Within HSE06, P on Si's site in zinc-blende SiGe [F-43m] (an ordered alloy) (remark: P_Si(+1) can rearrange into a lower defect; shallow levels aren't counted) is found to have an only stable charge state of 1 e.
Within HSE06, the Al_Zn defect in zinc telluride (ZnTe) (remark: shallow levels aren't counted) is found to have an only stable charge state of 1 e.
The (Hf_Zr–Hf_Zr) defect complex in baddeleyite (zirconia) was studied in HSE06 (remark: shallow levels aren't counted), where its only stable charge state equals 0 e.
The (Si_Ga–Si_Ga) defect complex in beta-gallium oxide [C2/m, #12] was studied in HSE06 (remark: shallow levels aren't counted), where its only stable charge state equals 2 e.
Y on Sn's site next to interstitial H in α-SnO [P4/nmm] was studied in HSE06 (remark: shallow levels aren't counted), where its only stable charge state equals 0 e.
Ge on Si's site next to Ge on Si's site in 4H-SiC [P63mc] was studied in HSE06 (remark: shallow levels aren't counted), where its only stable charge state equals 0 e.
Within HSE06, the (Bi_Ge–Si_Ge) defect complex in germanium (Ge) (remark: shallow levels aren't counted) is found to have an only stable charge state of 1 e.
The (Be_Ga–Sn_Ga) defect complex in gallium arsenide (GaAs) was studied in HSE06 (remark: shallow levels aren't counted), where its only stable charge state equals 0 e.
Within HSE06, Al on Zn's site in InGaZnO4 [P2/m] (an ordered alloy) (remark: shallow levels aren't counted) is found to have an only stable charge state of 1 e.
Within HSE06, C on S's site next to N on S's site in 2H-MoS2 [P63/mmc] (remark: shallow levels aren't counted) is found to have an only stable charge state of -1 e.
Within HSE06, Si on Sb's site next to Si on Sb's site in zinc-blende GaSb [F-43m] (remark: shallow levels aren't counted) is found to have an only stable charge state of -2 e.
Within HSE06, the Nb_W defect in 2H-tungsten diselenide [P63/mmc, #194] (remark: shallow levels aren't counted) is found to have an only stable charge state of -1 e.
Within HSE06, the (v_Cu–H_i) defect complex in cuprous oxide (Cu2O) [Pn-3m, #224] (remark: shallow levels aren't counted) is found to have an only stable charge state of 0 e.
Within HSE06, the (Ge_In–Zr_In) defect complex in cubic indium oxide (remark: shallow levels aren't counted) is found to have an only stable charge state of 2 e.
Within HSE06, the (Ge_Si–P_Si) defect complex in silicon (Si) (remark: shallow levels aren't counted) is found to have an only stable charge state of 1 e.
Within HSE06, the (C_P–Se_P) defect complex in indium phosphide (InP) (remark: shallow levels aren't counted) is found to have an only stable charge state of 0 e.